Calculated properties

We ran rev-vdW-DF2//r2SCAN+rVV10 on trichloro(cyclopentadienyl)hafnium adsorbed on β-Si$_{3}$N$_{4}$(0001) surface terminated with 6.0 OH nm⁻² and 6.0 NH nm⁻² (slab cell with a surface area of 1.50 nm²) (remark: not checked against measurements; includes a surface proton's move; the slab has a lower form) and found that its energy change on adsorption of the intact molecule (negative if bound) is -0.98 eV.